Calculated properties

InGaZnO4 (amorphous, quench rate = 270 K/ps), O atom (bonded to 1 Ga and 2 Zn; 3.60 Å from the defect) at interstitial H (charge +1; as a hydroxyl; nearest metals Ga at 2.5 Å, Ga at 2.6 Å, Ga at 2.7 Å, In at 2.8 Å and Zn at 2.8 Å); r²SCAN (remark: such values missed their lab check; a learned potential made the glass); electric quadrupole coupling constant C_Q of the O-17 nucleus: 3.92 MHz; η (EFG): 0.22